Computed values

Task: estimate the PET-MAD (a learned potential) result for O adsorbed on an Al/Ag/Al(111) sandwich structure strained by +2%.
Answer: O chemisorption energy at 1/4 ML -5.34 eV, E_ads(O) from 1/4 to 1/2 ML -5.88 eV, differential adsorption energy of oxygen on going from 1/2 to 1 monolayer -6.54 eV and perpendicular O vibrational frequency at 1/4 ML 384 cm⁻¹

Q: What does LDA (SIESTA, on a learned potential's structure, single-ζ) give for the Mo Σ27(552) GB with S segregated to both the large- and small-volume substitutional sites?
A: The specific resistance is 1.103 fΩ m².

Q: What does a tunnelling model on r²SCAN (VASP, relaxed, spin orbit: False) give for In_Si at the a-Ti0.50Si0.50/Si contact (sample 26, plane 2, site 2, neighbours: 1 Ti, 4 Si)?
A: The log₁₀(ρc in Ω·cm²) is -8.71.

Task: estimate the PET-MAD (a learned potential, grain ang: 16, relaxed ang: 12) result for the second configuration of the Cu Σ5(100) twist GB with one compressed-site vacancy per 2× supercell.
Answer: average segregation energy per defect -0.211 eV, interfacial energy of the grain boundary 1.29 J m-2 and grain boundary excess volume 0.499 Å

Task: estimate the HSE result for C hopping along O-Si⁴⁺-O in amorphous SiO2, model A (around 2: Si-O-Si 119° and 171°) at +0.2% strain.
Answer: ΔE of the hop 0.304 eV and activation barrier Ea for the diffusion jump 2.74 eV

Q: What does HSE give for Pd hopping along S(for O)-Si⁴⁺-S(for O) in amorphous SiO2, model A (around 30: Si-O-Si 127° and 132°)?
A: The ΔE of the hop is -0.0283 eV and the activation barrier Ea for the diffusion jump is 0.334 eV.

Q: What does r²SCAN (CP2K, on a learned potential's structure) give for a Σ27(115) copper grain boundary with silicon occupying interstice 1?
A: The specific resistance is 0.3533 fΩ m².

Task: estimate the CCSD(T) (PySCF, jul-cc-pV(D+d)Z) result for the insertion of SiH(SiH3) into the H3C–SiH2SiH3 bond.
Answer: insertion barrier height 46.83 kJ mol⁻¹, ΔE_rxn -220.11 kJ mol⁻¹ and S–T gap of the attacking species 54.44 kJ mol⁻¹